Calculated properties

Q: What does LAK on r²SCAN geometries give for an In atom (neighbours O at 2.11, 2.14, 2.16, 2.23, 2.24 and 2.42 Å; nearest metal In at 3.13 Å; 4.88 Å from the defect) at an O vacancy (charge +1; the missing O was bonded to 2 In and 1 Ga; nearest metals In at 2.0 Å, Ga at 2.0 Å, In at 2.1 Å, Ga at 3.3 Å and Zn at 3.5 Å) in a-InGaZnO4 (cooling rate 3 K/ps) (remark: not checked against measurements; a learned potential made the glass; it may ionize in a larger cell; the isotropic part lacks core polarization; this form is never the stable one in HSE06)?
A: The a_iso(¹¹⁵In) is 53.5 MHz, the principal value of A(¹¹⁵In) with the smallest magnitude is 53.1 MHz, the ¹¹⁵In A-tensor principal value (middle by absolute value) is 53.3 MHz and the ¹¹⁵In hyperfine interaction along the principal axis of strongest coupling is 54.2 MHz.

Q: What does rev-vdW-DF2//r²SCAN+rVV10 give for the reaction [C6H5N]H* + MoO2Cl2 → [C6H5N]MoO2Cl* + HCl at a full inhibitor layer of aniline (bound by aniline → C6H6N* + H*; 1.4 per nm²), less one molecule per cell, on dehydrated a-SiO2 (1.4 free OH nm⁻², strained and exposed Si) (1.45 nm² cell) (remark: not checked against measurements; one patch of a glass that a learned potential made; the slab has a lower form)?
A: The ΔETS (vs. separated reactants) is 0.64 eV, the barrier height measured from the adsorbed state is 1.36 eV, the reaction energy from the separated reactants to the adsorbed products is 0.06 eV and the overall energy change of reaction from isolated reactants to isolated products is 0.45 eV.

Task: estimate the DFT-r2SCAN result for the (-212) twin boundary in monoclinic HfO2 (remark: not checked against measurements; may depend on the cell's size).
Answer: GBE (grain boundary energy) 1.406 J m⁻² and grain boundary expansion (excess volume per unit area) 0.27 Å

Q: What does rev-vdW-DF2 give for N2H4/Ru(0001) (remark: this method missed its lab check on binding energies)?
A: The Gibbs free energy change on adsorption (harmonic) at 200 °C and 10 Pa is -0.45 eV, the Gibbs free energy change on adsorption (harmonic) at 300 °C and 10 Pa is -0.19 eV and the Gibbs free energy change on adsorption (harmonic) at 400 °C and 10 Pa is 0.06 eV.

Task: estimate the DD-PBE0 on HSE06 geometries result for the (H_{i} + Vac_{Ga}) complex in α-GaN (charge +1, spin 3/2, about Cs symmetry, nucleus: H with 1 N at 1.02 Å, part of the defect, 2.7 Å from the atom with the most spin) (remark: a state with opposed spins is lower; the ground state is unsure).
Answer: ¹H isotropic hyperfine coupling constant 0.26 MHz, T(¹H) (A∥ = A_iso + 2T) 1.63 MHz and Voronoi spin population of the atom 0.039 electrons